Computed values

formula; symmetry; case; method; remark; result; experiment
Cs1 F6 Sn1 Tl1; P3m1, No. 156; -; DFT-LDA; -; "mean electronic dielectric constant ε∞ 2.316; mean long-wavelength refractive index 1.522; double refraction (ne − no) -0.070"; -
nickel monosilicide; Pmmn, No. 59; neutral point defect C_{i}, 32-atom cell; DFT (PBEsol); -; average DOS within approximately ±0.4 eV of the Fermi level 0.311 states/eV per atom; -
iron monoboride; -; (001) film, about 8 Å thick, with Ni for the outermost Fe; revPBE; -; "average DOS within approximately ±0.2 eV of the Fermi level 0.651 states/eV per atom; spin polarisation in the vicinity of the Fermi level -31.40 %; largest on-site spin moment 1.775 μB"; -
Co1 Cu1(100); C2/m, No. 12; 20.6 Å film; MEAM (force field); -; surface formation energy 1.5 J m-2; -
Ba2 Sn1(010); Pnma, No. 62; 8.5 Å film; DFT-LDA; doubtful: it includes the strain energy of another functional's geometry; surface formation energy 0.7 J m-2; -
Pb1 Se2 Sn1 Te1; R3m, No. 160; -; rVV10; -; formation energy -0.3 eV atom⁻¹; -
β-lead monoxide; -; sheet, 2 layers; PBE+D3(BJ); -; "average nearest-neighbor distance 2.250 Å; z_max − z_min of the atomic positions 8.638 Å; mean layer spacing 5.914 Å"; -
α-quartz silicon dioxide(0001); -; 5.5 Å film; HSE06@PBE; -; electron affinity 4.2 eV; SiO2 (amorphous): electron affinity = 0.9 eV (300 K, approximate)
ordered In0.5Ga0.5N(010); Cm, No. 8; 8.4 Å film; PBE0@PBE; -; E_vac − E_VBM 6.6 eV; -
LaNi2P2; I4/mmm; -; DFT (PBE); -; average DOS within approximately ±0.4 eV of the Fermi level 0.460 states/eV per atom; -
ordered Si2Sn0.5Ge0.5C; Pm, No. 6; -; PBE+D3(BJ); -; "hole conductivity effective mass (directional harmonic mean) 0.254 m_0; formation energy referenced to the Pmn21 phases of Si2CGe and Si2CSn 12.35 meV atom⁻¹"; -
ordered Sc0.75In0.25N(010); C2/m, No. 12; 4.8 Å film; MACE-MPA-0 (machine-learned potential); -; surface formation energy 2.3 J m-2; -
poitevinite (H2CuSO5); -; sheet, 1 layer; LDA+U; -; net magnetic moment μ 0.1 μB per atom; -
zinc-blende gallium(III) phosphide(110); F-43m, No. 216; 9.6 Å film; DFT (PBEsol); -; "average nearest-neighbor distance 2.336 Å; film thickness measured between the outermost atomic centers 8.098 Å; shortest nearest-neighbor distance 2.317 Å"; -
Ga3PAsSb; P3m1; Si substituting for Ga (next to 1 As and 3 P), 1 in 12; PET-OMat-S (machine-learned potential); -; substitution energy E_sub 1.2 eV; -
rock-salt lithium fluoride; -; neutral point defect V_{F}, 54-atom cell, Li-rich; DFT (PBEsol); -; defect formation enthalpy ΔHf 1.1 eV; -
TiSn3S4Te3Se; Cm; -; TPSS; -; theoretical energy gap 0.0 eV; -
In1 N6 Sc5; C2/m, No. 12; -; DFT (PBE); -; "lattice parameter a 14.05 Å; unit-cell edge length b 3.223 Å; cell length c 6.419 Å; crystal density 4.972 g/cm^3; average nearest-neighbor distance 2.240 Å; conventional unit cell angle β 103.2 °"; -
cadmium(II) oxide(110); F-43m, No. 216; 7.1 Å film; HSE06 hybrid DFT; -; E_vac − E_VBM 6.6 eV; -
beta-gallium(II) selenide; P6_3/mmc, No. 194; sheet, 1 layer; GLLB-SC; -; hole conductivity effective mass (directional harmonic mean) 3.032 m_0; -
CrMnSb2; Pnnm; V substituting for Mn, 1 in 8; DFT (PBEsol); -; "average DOS within approximately ±0.4 eV of the Fermi level 0.669 states/eV per atom; spin polarisation in the vicinity of the Fermi level 1.96 %; net spin magnetic moment per cell 41.41 μB; largest on-site spin moment 2.942 μB"; -
Ge4 O1 S1 Se1 Te1; Pm, No. 6; -; rVV10; -; maximum zone-centre vibrational frequency of the computational cell 469.3 cm^-1; -
zirconium oxide(010); Pnma, No. 62; 8.0 Å film; HSE06 hybrid DFT; -; E_vac − E_VBM 8.3 eV; -
Pb4SnSe4Te; R3m; (11-20) surface, 8.7 Å film; DFT (PBE); -; E_vac − E_VBM 4.5 eV; -
scheelite-type SrMoO4; I41/a; (001) surface, 12.2 Å film; SevenNet-l3i5 (machine-learned potential); -; surface formation energy 0.4 J m-2; -
Si5C4Ge; Cm; neutral C vacancy (site 4 of 4), 30-atom cell; DFT (PBEsol); -; average DOS within approximately ±0.4 eV of the Fermi level 0.063 states/eV per atom; -
Ge1 N4 O2 Si2 Ti1; P1, No. 1; -; SevenNet-l3i5 (machine-learned potential); -; "Voigt–Reuss–Hill shear modulus 55.85 GPa; Hill Young's modulus EH 139.8 GPa; maximum zone-centre vibrational frequency of the computational cell 951.1 cm^-1"; -
InGaSb2; P3m1; (11-20) surface, 8.9 Å film; DFT (PBEsol); -; E_vac − E_VBM 4.8 eV; -
Al3 Cu1 La1(100); I4mm, No. 107; 6.5 Å film; PBE+D3(BJ); -; theoretical energy gap 0.0 eV; -
HfWN2; P-6m2; C substituting for N, 1 in 18; r2SCAN meta-GGA; -; average DOS within approximately ±0.4 eV of the Fermi level 0.118 states/eV per atom; -
Nb1 Te4 W1; Pmn2_1, No. 31; sheet, 1 layer; DFT (PBE); -; average DOS within approximately ±0.2 eV of the Fermi level 0.255 states/eV per atom; -
Co1 Ni2 Pt3(110); P4/mmm, No. 123; 5.7 Å film; DFT (PBEsol); -; workfunction 5.4 eV; -